We ran DFT (LDA) on Sc4Ir7Ge6 (Im-3m) and found that its near-Fermi-level density of states (DOS, window half-width ≈ 0.4 eV) is 0.413 states/eV per atom.

We ran PET-OMat-S (machine-learned potential) on Mo substituting for Sn in alpha-Sn (Fd-3m) (1 in 32) and found that its substitution energy E_sub is 3.25 eV.

When a germanium substitutional on silicon (next to 3 Co and 1 Ni) in NiCoHf2Si2 (R3m, #160) (1 in 8) is calculated with SevenNet-l3i5 (machine-learned potential), the substitution energy E_sub is 0.38 eV.

When RhLiTlKF6 (F-43m, #216) is calculated with DD-PBE0, the computed Eg is 5.42 eV.

We ran DFT (LDA) on IrCuLaGe2(100) (I-4m2, #119) (8.3 Å film) and found that its work function φ is 3.87 eV.

We ran DFT-r2SCAN on PdCs2I2Cl4 (I4/mmm, #139) and found that its computed largest spacing between adjacent energy levels near the Fermi level is 1.002 eV and its computed gap between the highest occupied and lowest unoccupied levels is 1.002 eV.

We ran DFT-r2SCAN on a zinc substitutional on cobalt in NiCoLa (P-6m2, #187) (1 in 8) (remark: doubtful) and found that its substitution energy E_sub is -1.77 eV.

We ran DFT (LDA) on NiTaHfSi2(010) (C2/m, #12) (5.7 Å film) (remark: doubtful: it includes the strain energy of another functional's geometry) and found that its surface energy is 2.95 J/m2.

When a neutral silicon vacancy (next to 2 Ge, 3 Ti and 4 Zr) in TiZrSiGe (Pm, #6) (32-atom cell) is calculated with DFT-r2SCAN, the near-Fermi-level density of states (DOS, window half-width ≈ 0.4 eV) is 0.509 states/eV per atom.

We ran DFT-r2SCAN on the (110) surface of NbW2Mo (F-43m) (4.5 Å film) and found that its work function φ is 4.39 eV.

We ran r2SCAN+D3(BJ) on Zr2HfSe3TeS2 (Cm, #8) and found that its average distance between Te and its 3 nearest neighbours is 2.891 Å and its average distance between S and its 3 nearest neighbours is 2.564 Å.

We ran DFT (LDA) on S substituting for Se (site 1 of 2) in ScSe (P63/mmc) (1 in 16) and found that its near-Fermi-level density of states (DOS, window half-width ≈ 0.4 eV) is 0.431 states/eV per atom.